First-principles data

| compound | space group | system | method | remark | result |
|---|---|---|---|---|---|
| TiSi2 | Fddd | free-standing 0.64 nm thick (001) film, with a the shortest axis and c the longest, 3 atomic layers | PBEsol on rescaled r2SCAN geometries | - | density of states at the Fermi level 0.732 states/(eV atom) |
| Al | Fm-3m | free-standing 2.99 nm thick (111) film, 13 atomic layers | r2SCAN | - | density of states at the Fermi level 0.335 states/(eV atom) |
| trigonal Ta2N | #164 | randomly distributed substitutional Si on Ta sites, 12.1 per 100 lattice sites, or 18% of the Ta sites | r2SCAN on PBEsol geometries | the lattice partly rebuilt itself on relaxing; a cell changed shape, which a film might not allow | density of states at the Fermi level 0.37 states/(eV atom) |
| RuAl | Pm-3m | free-standing 3.01 nm thick (111) film, 35 atomic layers, both faces Al-terminated | RPBE on rescaled r2SCAN geometries | - | density of states at the Fermi level 0.905 states/(eV atom) |
| tetragonal AlTi | #123 | randomly distributed substitutional Ti on Al sites, 11.8 per 100 lattice sites, or 24% of the Al sites | r2SCAN on PBEsol geometries | - | density of states at the Fermi level 0.93 states/(eV atom) |
| cubic AlRh | #221 | freestanding 1.04 nm (100) film, 7 atomic layers, both faces Al-terminated | PBEsol on rescaled r2SCAN geometries | the relaxation wasn't fully converged; functionals differ widely on its moments | density of states at the Fermi level 0.760 states/(eV atom) |
| cubic CaAl2 | #227 | randomly distributed substitutional Ca on Al sites, 5.9 per 100 lattice sites, or 9% of the Al sites | LDA on PBEsol geometries | - | density of states at the Fermi level 0.51 states/(eV atom) |
| cubic CoSi2 | #225 | H atoms dispersed at random in the lattice interstices, 5.8 per 100 lattice sites | PBEsol | - | density of states at the Fermi level 0.27 states/(eV atom) |
| cubic ScAl3 | #221 | unsupported Ø 0.65 nm nanowire with [100] axial orientation, made, 8 atoms per repeat, as Al6Sc2 | PBEsol on rescaled r2SCAN geometries | - | density of states at the Fermi level 0.731 states/(eV atom) |
| V3Si | Pm-3n | randomly placed Si atoms on V sites, 6.2 per 100 lattice sites, or 8% of the V sites | LDA on PBEsol geometries | - | density of states at the Fermi level 0.96 states/(eV atom) |
| TaP | I41md | free-standing 0.6 nm diameter [100] nanowire, 6 atoms per repeat, as Ta3P3 | PBEsol on rescaled r2SCAN geometries | - | density of states at the Fermi level 0.637 states/(eV atom) |
| tetragonal Al2Cu | #140 | unsupported Ø 1.35 nm nanowire with [100] axial orientation, made, 60 atoms per repeat, as Al40Cu20 | r2SCAN | partly reconstructed from the ideal cut | density of states at the Fermi level 0.421 states/(eV atom) |
| cubic Ir | #225 | freestanding 1.77 nm (110) film, 13 atomic layers | PBEsol on rescaled r2SCAN geometries | - | density of states at the Fermi level 1.03 states/(eV atom) |
| tetragonal NbP | #109 | unsupported Ø 0.99 nm nanowire with [100] axial orientation, made, 16 atoms per repeat, as Nb8P8 | r2SCAN | magnetic here, unlike the bulk, perhaps spuriously | density of states at the Fermi level 0.391 states/(eV atom) |
| tetragonal WSi2 | #139 | freestanding 2.27 nm (110) film, 10 atomic layers | r2SCAN | - | density of states at the Fermi level 0.273 states/(eV atom) |
| CuAl | C2/m | randomly placed Cu atoms on Al sites, 6.0 per 100 lattice sites, or 12% of the Al sites | PBEsol | - | density of states at the Fermi level 0.23 states/(eV atom) |
| RuSi | Pm-3m | free-standing 0.62 nm thick (110) film, 3 atomic layers | RPBE on rescaled r2SCAN geometries | - | density of states at the Fermi level 0.513 states/(eV atom) |
| cubic W | #229 | freestanding 3.01 nm (100) film, 19 atomic layers | r2SCAN | - | density of states at the Fermi level 0.619 states/(eV atom) |
| tetragonal MoSi2 | #139 | randomly distributed Mo vacancies, 5.8 per 100 lattice sites, or 17% of the Mo sites | LDA on PBEsol geometries | - | density of states at the Fermi level 0.11 states/(eV atom) |
| NiAl | Pm-3m | free-standing 1.82 nm thick (110) film, 9 atomic layers, with 8.6 F atoms/nm² adsorbed in an ordered layer on the top face | PBEsol on rescaled r2SCAN geometries | - | density of states at the Fermi level (per atom of the conductor) 0.445 states/(eV atom) |
| Ti5Si3 | P63/mcm | randomly placed Si atoms on Ti sites, 6.2 per 100 lattice sites, or 10% of the Ti sites | LDA on PBEsol geometries | - | density of states at the Fermi level 0.70 states/(eV atom) |
| cubic Rh | #225 | freestanding 0.67 nm (110) film, 5 atomic layers, with 9.8 O atoms/nm² adsorbed in an ordered layer on the top face | RPBE on rescaled r2SCAN geometries | functionals differ widely on its moments | density of states at the Fermi level (per atom of the conductor) 2.00 states/(eV atom) |
| amorphous-phase Rh20Al80 | - | melt-quenched | LDA on PBEsol geometries | a learned potential made the glass | density of states at the Fermi level 0.30 states/(eV atom) |
| TaN | Fm-3m | randomly placed Si atoms on Ta sites, 12.0 per 100 lattice sites, or 24% of the Ta sites | PBEsol | the perfect host distorts too; many defects may have changed form on relaxing | density of states at the Fermi level 0.26 states/(eV atom) |
| TiSi | Pnma | free-standing 1.3 nm thick (100) film, 16 atomic layers, both faces Ti-terminated and cut 0.86 Å above the next Si layer | RPBE on rescaled r2SCAN geometries | - | density of states at the Fermi level 0.371 states/(eV atom) |
| hexagonal Os | #194 | freestanding 1.9 nm (10-10) film, 16 atomic layers, both faces Os-terminated and cut 0.79 Å above the next layer | r2SCAN | magnetic here, unlike the bulk, perhaps spuriously; functionals differ widely on its moments | density of states at the Fermi level 0.746 states/(eV atom) |
| cubic Cu | #225 | freestanding 0.76 nm (110) film, 6 atomic layers, with 5.5 F atoms/nm² adsorbed in an ordered layer on the top face | PBEsol on rescaled r2SCAN geometries | - | density of states at the Fermi level (per atom of the conductor) 0.367 states/(eV atom) |
| cubic AlMo3 | #223 | unsupported Ø 0.42 nm nanowire with [111] axial orientation, made, 8 atoms per repeat, as Al2Mo6 | r2SCAN | partly reconstructed from the ideal cut; magnetic here, unlike the bulk, perhaps spuriously; functionals differ widely on its moments; its moments gain little, and may vanish with more k-points | density of states at the Fermi level (broadened, with the Fermi level inside its gap) 0.206 states/(eV atom) |
| tetragonal TaAs | #109 | freestanding 0.52 nm (100) film, 3 atomic layers | RPBE on rescaled r2SCAN geometries | - | density of states at the Fermi level 0.611 states/(eV atom) |
| NiSi | Pnma | randomly placed P atoms on Si sites, 6.2 per 100 lattice sites, or 12% of the Si sites | r2SCAN on PBEsol geometries | - | density of states at the Fermi level 0.30 states/(eV atom) |
| orthorhombic HfSi2 | #63 | randomly distributed Si vacancies, 5.9 per 100 lattice sites, or 9% of the Si sites | LDA on PBEsol geometries | - | density of states at the Fermi level 0.30 states/(eV atom) |
| cubic Nb | #229 | unsupported Ø 1.09 nm nanowire with [110] axial orientation, made, 24 atoms per repeat | PBEsol + non-self-consistent spin-orbit coupling on rescaled r2SCAN geometries | functionals differ widely on its moments | density of states at the Fermi level 0.903 states/(eV atom) |